We ran PBEsol on Sn4Ge7C in P3m1 (remark: without LO-TO splitting) and found that its top optical phonon is 568 cm⁻¹.
We ran HSE06 on T′-type La₃Ni₂O₆ (remark: doubtful: it includes the strain energy of another functional's geometry) and found that its energy of formation is -2.65 eV per atom.